DFT results

At the PBEsol level, TaIrCo4 (F-43m) (-1.5% biaxial strain in the (001) plane) shows a net magnetization of 0.8 μB/atom.
At the PBEsol level, Ir2Co2PdAl5 (C2/m) shows a net magnetization of 0.1 μB/atom.
At the HSE06 level, tetragonal CrSn$_2$Te$_2$F$_2$ (#115) (remark: not the ground state) shows a net magnetization of 0.0 μB/atom.
According to HSE06, orthorhombic CrBrI$_2$ (#38) (remark: not the ground state) has a net magnetization of 0.8 μB/atom.
At the LDA level, cubic C$_4$H$_{12}$Br$_4$FeN (#216) shows a net magnetization of 0.2 μB/atom.
At the r²SCAN level, rhombohedral Sn$_4$Ir$_2$Mn (#166) (remark: not the ground state; doubtful: it relaxed to a cell whose proportions differ from the given one's by over 8%) shows a net magnetization of 0.6 μB/atom.
At the LDA level, orthorhombic MnCa$_2$O$_3$ (#71) (+3.6% uniaxial strain along [010], other dimensions held) shows a net magnetization of 0.0 μB/atom.
According to PBEsol, NiCo4Ge2 (R-3m) (+0.75% biaxial strain in the (0001) plane) has a net magnetization of 0.3 μB/atom.